| crystal | symmetry | case | theory | result |
|---|---|---|---|---|
| monoclinic La₂AgSi | #11 | (010) surface, 8.8 Å thick film | r2SCAN | average nearest-neighbour interatomic distance 2.937 Å; geometric slab thickness excluding atomic radii 6.739 Å; minimum distance between any two atoms 2.705 Å |
| monoclinic Zr₂Pt₃Se₁₀ | #12 | freestanding sheet, 1L | r2SCAN+D3(BJ) | average nearest-neighbour interatomic distance 2.560 Å; z_max − z_min of the atomic positions 3.369 Å; unit-cell edge length a 3.735 Å; unit-cell edge length b 31.31 Å |
| Cs₃K₂AuAs₂ | - | (112̄0)-oriented film, ~9 Å thick, indexed on the ordered crystal's axes, outermost Au replaced by Ag | PBEsol | average nearest-neighbour interatomic distance 3.040 Å; z_max − z_min of the atomic positions 6.507 Å; nearest-neighbor distance between a substituted site and the rest of the film 2.516 Å |
| FeCo2Ni2 | I4mm | (110) surface, 3.5 Å film | PBEsol | average nearest-neighbour interatomic distance 2.354 Å; geometric slab thickness excluding atomic radii 1.888 Å; minimum distance between any two atoms 2.299 Å |
| orthorhombic V₂Pd₃ | #63 | (001) surface, 8.7 Å thick film | r2SCAN | average nearest-neighbour interatomic distance 2.488 Å; geometric slab thickness excluding atomic radii 6.735 Å; minimum distance between any two atoms 2.357 Å |
| orthorhombic CuAsTe₃ | #36 | (110) surface, 12.4 Å thick film | r2SCAN | average nearest-neighbour interatomic distance 2.619 Å; geometric slab thickness excluding atomic radii 11.06 Å; minimum distance between any two atoms 2.520 Å |
| cubic TiNbWAl | #216 | (110) surface, 6.7 Å thick film | r2SCAN | average nearest-neighbour interatomic distance 2.705 Å; geometric slab thickness excluding atomic radii 4.592 Å; minimum distance between any two atoms 2.629 Å |
| orthorhombic KLiO | #64 | (110) surface, 12.8 Å thick film | HSE06 | average nearest-neighbour interatomic distance 2.111 Å; geometric slab thickness excluding atomic radii 11.95 Å; minimum distance between any two atoms 1.739 Å |